DFT results

formula  system  functional  remark  specific resistance of one spin channel alone (spin up) [fΩ m²]  specific resistance of one spin channel alone (spin down) [fΩ m²]
metal-to-metal interface of fcc Cu(001) with an interfacial O dose of 15.6 × 10¹⁴ at/cm²  sequence from the lowest layer up, close-packed atomic rows parallel to each other  PBEsol + Landauer transport  the same calculation in r2SCAN missed its lab check on sharp joins of pure metals; an idealized interface; its magnetic state is unsure; a lower structure may exist  6.43  6.43
Mn substituting for Cu at the (101)[010] symmetric tilt grain boundary in θ-CuAl₂  4.34 solute atoms/nm²  r2SCAN + Landauer transport  this method missed its lab check on pure metals' clean boundaries; a lower structure of the clean boundary exists; the solute hardly binds there; the solute's site lies off the boundary plane; the functionals differ widely on the added resistance; what a magnetic solute adds depends strongly on the functional; the functionals differ on the solute's moment; may not be converged  1.69  2.21
D513 Ni2Al3(11-20) / 7 atomic planes of N-terminated rock-salt TiN(111) / D513 Ni2Al3(11-20) junction  lowest layer named first, shared in-plane supercell holding 3:14:3 surface cells, peak strain 4.1%, angle between close-packed rows across the lower interface 17°, across the upper 17°  r2SCAN + Landauer transport  this method missed its lab check on sharp joins of pure metals; an idealized interface; it has moments that may be an artifact; a lower structure may exist  13.4  13.6
Co on the Al site at the Σ3 (112)[1-10] symmetric tilt grain boundary of CsCl-type RuAl  1.15 solute atoms/nm²  LDA + Landauer transport  the same calculation in r2SCAN missed its lab check on pure metals' clean boundaries; what a magnetic solute adds depends strongly on the functional; the functionals differ on the solute's moment; may not be converged; its magnetic state is unsure  1.63  1.63
the L10 TiAl(101) / 7 atomic planes of Ta-terminated rock-salt TaN(111) / L10 TiAl(101) junction  listed from the bottom up, matched at 8:13:8 surface cells, strained by up to 1.2%, each crystal's close-packed rows turned from the last one's by 14° then 14°, the two leads aligned  PBEsol + Landauer transport  the same calculation in r2SCAN missed its lab check on sharp joins of pure metals; an idealized interface; its magnetic state is unsure  4.93  4.93
Mn at the symmetric (10-13)[1-210] tilt GB in Ru (hcp)  substitutional at Ru site, 2.25 solute atoms/nm²  r2SCAN + Landauer transport  this method missed its lab check on pure metals' clean boundaries; the functionals differ widely on the added resistance; what a magnetic solute adds depends strongly on the functional; may not be converged  0.759  0.827
cobalt substituted for silicon at the (110) twin boundary in MnP-structured NiSi  2.94 solute atoms/nm²  LDA + Landauer transport  the same calculation in r2SCAN missed its lab check on pure metals' clean boundaries; what a magnetic solute adds depends strongly on the functional; may not be converged  3.06  3.27
Mn at the Σ9 (221)[1-10] symmetric tilt grain boundary in fcc Ir  substitutional at Ir site, 4.51 solute atoms/nm²  LDA + Landauer transport  the same calculation in r2SCAN missed its lab check on pure metals' clean boundaries; what a magnetic solute adds depends strongly on the functional; may not be converged  1.22  1.75
fcc Cu(111) / 1 atomic plane of hcp Ti(0001) / fcc Cu(111) junction  written from the bottom layer up, lattice-matched with 4:3:4 surface cells, strains up to 0.4%, close-packed rows misoriented by 30° at the lower interface and 30° at the upper, upper lead a twin of the lower  LDA + Landauer transport  the same calculation in r2SCAN missed its lab check on sharp joins of pure metals; an idealized interface; a layer is distorted or partly rebuilt; its magnetic state is unsure  1.90  1.90
Σ5 (310)[001] symmetric tilt grain boundary in bcc V  -  r2SCAN + Landauer transport  this method missed its lab check; may be that of a magnetically ordered state, which other functionals don't give; may not be converged; its magnetic state is unsure  1.41  1.44
(11-23) twin boundary of TaN with the WC structure  -  PBEsol + Landauer transport  the same calculation in r2SCAN missed its lab check on pure metals' clean boundaries; sensitive to the cell, as the crystal has few channels  54.4  60.2
Co at the Σ7 (321)[-111] symmetric tilt grain boundary in fcc Rh  substituting for Rh, 1.23 solute atoms per nm²  r2SCAN + Landauer transport  this method missed its lab check on pure metals' clean boundaries; what a magnetic solute adds depends strongly on the functional; may not be converged  0.979  1.03
Co substituting for Ni at the Σ5 (310)[001] symmetric tilt grain boundary in CsCl-type NiAl  3.86 solute atoms per nm²  LDA + Landauer transport  the same calculation in r2SCAN missed its lab check on pure metals' clean boundaries; the solute hardly binds there; the solute's site lies off the boundary plane; what a magnetic solute adds depends strongly on the functional; the functionals differ on the solute's moment; may not be converged; its magnetic state is unsure  1.32  1.39
TiSi₂ (C54) (032) twin boundary  with c the longest axis and a the shortest  r2SCAN + Landauer transport  this method missed its lab check on pure metals' clean boundaries  3.47  3.91
MnP-type NiSi(010) / 4 atomic planes of hcp Ti(0001) / bcc W(110) junction  lowest layer named first, shared in-plane supercell holding 3:12:13 surface cells, peak strain 2.9%, angle between close-packed rows across the lower interface 13°, across the upper 0°  LDA + Landauer transport  the same calculation in r2SCAN missed its lab check on sharp joins of pure metals; an idealized interface; its magnetic state is unsure  8.28  8.28
symmetric tilt boundary on the (20-23) plane of hcp titanium, rotation axis [1-210]  -  PBEsol + Landauer transport  the same calculation in r2SCAN missed its lab check; its magnetic state is unsure  3.37  3.37
Mn at the Σ5 (310)[001] symmetric tilt grain boundary in bcc Mo  substituting for Mo, 1.27 solute atoms per nm²  PBEsol + Landauer transport  the same calculation in r2SCAN missed its lab check on pure metals' clean boundaries; the functionals differ widely on the added resistance; what a magnetic solute adds depends strongly on the functional; the functionals differ on the solute's moment; may not be converged  1.45  1.29
D022 Al3Ti(112) / 7.3 F atoms per nm² / D022 Al3Ti(112) junction  sequence given from the bottom, parallel close-packed rows, twinned leads  PBEsol + Landauer transport  the same calculation in r2SCAN missed its lab check on sharp joins of pure metals; an idealized interface; its magnetic state is unsure; a lower structure may exist  5.13  5.13
B20 CoSi(001)/O/B20 CoSi(001) junction with 15.6 O atoms/nm²  sequence from the lowest layer up, close-packed atomic rows parallel to each other  r2SCAN + Landauer transport  this method missed its lab check on sharp joins of pure metals; an idealized interface; sensitive to the cell, as the crystal has few channels; a lower structure may exist  349  31400
the hcp Ru(0001) / 12 atomic planes of O-terminated rutile RuO2(100) / hcp Ru(0001) junction  listed from the bottom up, matched at 12:5:12 surface cells, strained by up to 3%, close-packed rows parallel  r2SCAN + Landauer transport  this method missed its lab check on sharp joins of pure metals; an idealized interface; a layer is distorted or partly rebuilt; a lower structure may exist  8.16  6.72
interface between two C11b MoSi₂(110) slabs with an interlayer of 15.5 O atoms per nm²  sequence from the lowest layer up, close-packed atomic rows parallel to each other  PBEsol + Landauer transport  the same calculation in r2SCAN missed its lab check on sharp joins of pure metals; an idealized interface; sensitive to the cell, as the crystal has few channels; its magnetic state is unsure; a lower structure may exist  79.1  79.1
Mn substituting for Co at the Σ11 (113)[1-10] symmetric tilt grain boundary in fluorite CoSi2  2.13 solute atoms per nm²  PBEsol + Landauer transport  the same calculation in r2SCAN missed its lab check on pure metals' clean boundaries; the functionals differ widely on the added resistance; what a magnetic solute adds depends strongly on the functional; the functionals differ on the solute's moment; may not be converged  4.20  3.70
the hcp Ti(0001) / bcc W(110) junction  listed from the bottom up, matched at 14:15 surface cells, strained by up to 1%, close-packed rows parallel  LDA + Landauer transport  the same calculation in r2SCAN missed its lab check; an idealized interface; may not be converged; its magnetic state is unsure  5.39  5.39